Simulation summary

clean Si(001)-2×1, strained by +3.0% in its plane, reaction Sn (second layer) + Si (top layer) → Sn (top layer) + Si (second layer) (direct exchange between the top two layers; the two bonded atoms swap places directly, with no adatom or vacancy to help), 2.51 nm² cell
functional: transition-state theory on HSE06-D3(BJ)//r²SCAN+rVV10
remark: not checked against measurements
common logarithm of the reaction rate constant over the barrier (s⁻¹) at T = 400 °C: 2.2
common logarithm of the reaction rate constant over the barrier (s⁻¹) at T = 600 °C: 4.8
common logarithm of the reaction rate constant over the barrier (s⁻¹) at T = 800 °C: 6.4
common logarithm of the reaction rate constant over the barrier (s⁻¹) at T = 1000 °C: 7.4

IrH(CO)₂(a) → IrH(CO)(a) + CO(a) on the iridium (111) surface
functional: RPBE//rev-vdW-DF2
activation energy (E_a) relative to the adsorbed reactant state: 0.33 eV

low-density amorphous InGaZnO₄ (4.75 g/cm³), In atom (neighbours O at 2.14, 2.14, 2.15, 2.19, 2.23 and 2.48 Å; nearest metal Ga at 3.09 Å; 3.83 Å from the defect) at an O vacancy holding one H (charge 0; as H on metal; the missing O was bonded to 2 Ga and 1 Zn; nearest metals Zn at 1.7 Å, Ga at 1.7 Å, Ga at 2.7 Å, Ga at 3.6 Å and In at 3.8 Å)
functional: r2SCAN
remark: not checked against measurements; a learned potential made the glass; it may ionize in a larger cell; this method's Ga and In couplings were 30 to 70% too small in two measured radicals; the isotropic part lacks core polarization; this form is never the stable one in HSE06
isotropic hyperfine constant A_iso of ¹¹⁵In: 175 MHz
¹¹⁵In A-tensor principal value (smallest by absolute value): 172 MHz
middle eigenvalue of the In-115 hyperfine matrix (ordered by magnitude): 172 MHz
principal ¹¹⁵In hyperfine coupling constant of greatest magnitude: 180 MHz

COOH adsorbed on Ni-terminated δ-Ni2Si(100) (axes b < a < c)
functional: rev-vdW-DF2
remark: this method missed its lab check
reaction energy to form it from the gases H₂O, CH₄ and H₂: 1.23 eV

diamond cubic Si in Fd-3m, Al on Si's site next to In on Si's site, charge -1, spin 1/2, about C3v symmetry, nucleus: Si with 4 Si at 2.35 to 2.36 Å, 3.68 Å from the atom with the most spin, mean of 3 alike
functional: r²SCAN on HSE06 geometries
net spin within the atom's Voronoi cell: 0.028 electrons

transfer of one hydrogen atom from H₂O* to the surface, leaving OH*, on O-modified NiAl(110) (Al/Ni-terminated, 10.7 preadsorbed O/nm²), 0.94 nm² cell
functional: r²SCAN+rVV10//rev-vdW-DF2
remark: the same calculation in rev-vdW-DF2 missed its lab check on clean surfaces' barriers; the barrier may be too high, as the path starts above the reactants' lowest state; the surface itself rearranges; any barrier to entering the layer is left out
saddle-point energy with respect to the gaseous reactant: -0.31 eV

B-Ta₂O₅, Br at the O position (BrO), on the 4e site with 2 Ta neighbours at a mean 1.91 Å
functional: r2SCAN
number of singly occupied orbitals in the +3 charge state: 0.0
number of singly occupied orbitals in the +1 charge state: 0.0
number of singly occupied orbitals in the 0 charge state: 1

gaseous InMe3(PH3), name: trimethyl(phosphine)indium
functional: PBE0-D3(BJ)//ωB97X-D3(BJ)
remark: not checked against measurements
IE_v: 8.33 eV
adiabatic ionization potential: 7.43 eV
adiabatic electron affinity (AEA) with the anion as a loose complex of fragments: 0.04 eV
vertical detachment energy (VDE) of the anion as a loosely bound fragment complex: 1.02 eV

aqueous cleavage of the B-N bond of B(OH)2-NHBH2 (a cluster model of boron nitride) by F⁻, 3 further explicit waters, etchant at 1 mol/L, associative path
functional: ωB97M-V/C-PCM//B3LYP-D4
remark: this method missed its lab check
Gibbs energy change ΔG for forming the prereaction complex from the separated reactants at 25 °C: 15.4 kJ/mol
Gibbs free energy change at 25 °C from the separated reactants to transition state 1 (B-F bond-forming step): 52.4 kJ/mol
ΔG(INT) vs. separated reactants (adduct, 25 °C): 20.4 kJ/mol
G_rel of transition state 2 (H transfer and B–N bond rupture, 25 °C, zero at the isolated reactants): 111.9 kJ/mol
ΔG of the product complex vs. separated reactants (25 °C): -13.1 kJ/mol

reaction H2* → 2 H* on Al-terminated θ-CuAl2(001) precovered with 15.7 Al per nm², 1.46 nm² cell
functional: r²SCAN+rVV10//rev-vdW-DF2
remark: the same calculation in rev-vdW-DF2 missed its lab check on clean surfaces' barriers; a stray imaginary mode, so a lower structure may lie near; the surface itself rearranges
activation energy (E_a) relative to the adsorbed reactant state: 0.62 eV

fluorinated monoclinic ZrO2(001), with 7.5 bridging F per nm², etch step *ZrF2 + HF(g) → *ZrF2-F + H (on 1 O) (HF splitting its H-F bond), 1.07 nm² cell
functional: HSE06-D3(BJ)//r²SCAN+rVV10
remark: not checked against measurements
ΔE_rxn (separated reactants → product): -1.41 eV

[Pb(C₂H₆O₇P₂)(H₂O)₃](aq), roughly square pyramidal, singlet, ligand bound by 2 phosphoryl O, protonated at alcohol O and phosphoryl O ×2; ligand, in any protonation state: 1-hydroxyethane-1,1-diphosphonate
functional: ωB97M-V/SMD//B3LYP-D4 with 12 explicit outer waters
sum of IAO charges on the outer-shell water molecules: 0.00 e

atomic S (one atom) on free-standing graphene with a single-ring hexavacancy lined by 6 O atoms in place of its rim carbons, at the transition state for passing through
functional: HSE06-D3(BJ) on r²SCAN+rVV10 geometries
M_tot (spin): 2 μB

Al₃Sc in Pm3̄m, Co at the Sc position (CoSc), rich limits set by the pure elements or spontaneous vacancies, ignoring other compounds
functional: RPBE on r²SCAN geometries
remark: not checked against measurements
E_sol(Co), Al-rich, μ_Co = E_bulk(Co): 0.25 eV
E_sol(Co), Sc-rich, μ_Co = E_bulk(Co): 1.99 eV

gaseous InMeI2, name: diiodo(methyl)indium
functional: ωB97M-V//ωB97X-D3(BJ)
I 5p character of the vertically ionized orbital: 96 %
RMS radius of the orbital vacated by vertical ionization: 2.1 angstrom

reaction NH3* → NH2* + H* on Ru(0001) precovered with 1.3 dmpd per nm², 1.59 nm² cell, dmpd: 2,4-dimethylpentadienyl
functional: rev-vdW-DF2
remark: this method missed its lab check on clean surfaces' barriers; any barrier to entering the layer is left out
saddle-point energy with respect to the gaseous reactant: 0.22 eV

gaseous Ru(allyl)I(CO)2, name: (allyl)dicarbonyliodoruthenium
functional: B2GP-PLYP-D3(BJ)//ωB97X-D3(BJ)
remark: not checked against measurements; probably a little low, as the bonds to iodine come out too short
vertical EA: 1.60 eV
vertical detachment energy of the anion: 2.68 eV

pristine RuAl (110) facet, I atom (bonded to 2 Ru of the surface; one of 3 alike) of reacted SiI4 (split into ISi (on Ru) and 3 × I (on Ru)), coverage 1.00 per nm²
functional: RPBE ΔSCF on r²SCAN+rVV10 geometries
remark: not checked against measurements; other products may be lower
BE(I 3d5/2) + Φ(adsorbate-free surface) − BE(I 3d5/2, I bonded to Si in SiI₄ gas): -2.18 eV

scandium adatom on a free-standing trigonal-prismatic (2H) WS₂ monolayer
functional: rev-vdW-DF2
remark: such values missed their lab check
acceptor ionization energy (0/-): 2.00 eV
(0/-) charge transition level below the CBM: -0.14 eV
ε(0/-1) vs. vacuum: -3.93 eV

gaseous SbH3⁺, doublet, cation of: antimony trihydride
functional: ωB97X-D3(BJ)
central atom–ligand distance d(Sb–H): 1.669 angstrom
H–Sb–H interatomic angle: 110 °

Rh (fcc) sigma-7 (321)[1̄11] symmetric tilt grain boundary with Cl solute, one solute atom per 0.81 nm²
functional: PBEsol
remark: the same calculation in r2SCAN missed its lab check
minimum segregation energy over all sites, relative to a substitutional site in bulk Rh (negative if bound): -1.63 eV

the reaction CH3CH(CH3)NCH* → CH3CH(CH3)NC* + H* on Ni(111)
functional: r²SCAN+rVV10//rev-vdW-DF2
remark: not checked against measurements
reaction energy at infinite separation of the adsorbed species: -0.02 eV

RhSi in Pnma
functional: PBEsol + defect scattering theory
remark: not checked against measurements; this defect holds the excess only below a site fraction of about 7e-12 at 400 °C; only the initial slope, as a whole at.% may add far less
Δρ_0 per at.% excess Si, Rh-vacancy-compensated, dilute limit: 179 μΩ cm

isolated neutral Zr–In diatomic system, lowest electronic state found, the interaction energy over the bare nuclei's repulsion
functional: scalar-relativistic r²SCAN
remark: not checked against measurements; r2SCAN's free Zr atom has a configuration that isn't the lowest in CCSD(T)
screening function at r = 1.8 Å: 0.000602
screening function at r = 2 Å: 0.000265
screening function at r = 2.2 Å: 4.61e-05
screening function at r = 2.4 Å: -8.11e-05
screening function at r = 2.6 Å: -0.000146